Calculated properties

| Crystal | Space group | System | Functional | Remark | Result |
|---|---|---|---|---|---|
| Mg6CuGa2 | P-62m | neutral Ga_Mg center (12-fold site), 27-atom cell | DFT-PBEsol | - | DOS within ~0.4 eV of EF 0.385 states/eV per atom |
| Sr2ZrPbO6 | P21/c | Ta_Zr center, 1 in 4 | DFT-r2SCAN | - | substitution energy E_sub 1.1 eV |
| Ca6Pd2Ge | P-62m | - | DFT-r2SCAN | - | DOS within ~0.2 eV of EF 0.594 states/eV per atom |
| AgCuHgGeTe4 | I-4 | neutral Ag vacancy, 32-atom cell, from the pure elements | DFT-PBEsol | - | energy of formation 0.4 eV |
| IrRhZnSi | F-43m | neutral Si_Ir center, 64-atom cell | AM05 | - | DOS within ~0.4 eV of EF 0.447 states/eV per atom |
| (100) ThCr2Si2-type GdIr2Si2 surface | - | 6.1 Å film | SevenNet-0 (machine-learned potential) | not the ground state | γ_surf 1.6 J m⁻² |
| BaMgCuAs2 | I-4m2 | neutral Va_Cu center, 25-atom cell | mTASK | - | DOS within ~0.4 eV of EF 0.498 states/eV per atom |
| monoclinic sodium hexafluorovanadate(III) | - | Hg_Na center (7-fold site), 16.7% Hg | HSEsol | - | calculated widest band gap in the vicinity of the Fermi level 1.940 eV; calculated occupied-unoccupied gap 1.466 eV; total spin magnetic moment of the cell 3 μB; highest spin moment of any atom 1.633 μB |